FeCo$_2$Ni (C2/m, monoclinic) by EAM (force field) (remark: without LO-TO splitting) => top optical phonon 323 cm-1
Nb$_2$WMo$_2$ (R$\bar{3}$m, rhombohedral) by PET-OMAD-S (machine-learned potential) (remark: without LO-TO splitting) => top optical phonon 237 cm-1
PbSnP2 (P-6m2) by PET-MAD-S 1.6 (machine-learned potential) (remark: without LO-TO splitting) => top optical phonon 258 cm-1
AgScF$_4$ (R$\bar{3}$m, rhombohedral) by SevenNet-l3i5 (machine-learned potential) (remark: without LO-TO splitting) => top optical phonon 456 cm-1
CrPb2O5 (C2/m), +0.8% uniaxial strain along [100] by DFT (PBEsol) (remark: without LO-TO splitting) => top optical phonon 890 cm-1
NaCl-type LaSe by DFT (PBE) (remark: without LO-TO splitting) => top optical phonon 177 cm-1
beta-NiGa by DFT (PBEsol) (remark: without LO-TO splitting) => top optical phonon 214 cm-1
Sc$_2$AlN$_3$ (P$\bar{3}$m1, trigonal), uniaxial strain ∥ [0001]: -1.6% by CHGNet 0.3.0+D3(BJ) (machine-learned potential) (remark: without LO-TO splitting) => top optical phonon 635 cm-1
BaAl$_2$ZrO$_6$ (I$\bar{4}$2m, tetragonal) by rigid-ion Morse (force field) (remark: without LO-TO splitting) => top optical phonon 828 cm-1
WS2, sheet, on the lattice of WSe2 by optB88-vdW (remark: without LO-TO splitting) => top optical phonon 400 cm-1
Al$_3$As$_2$Sb (P3m1, trigonal) by PET-OMAD-S (machine-learned potential) (remark: without LO-TO splitting) => top optical phonon 354 cm-1
Pt$_3$S$_4$ (Fd$\bar{3}$m, cubic) by PET-OMat-S (machine-learned potential) (remark: without LO-TO splitting) => top optical phonon 398 cm-1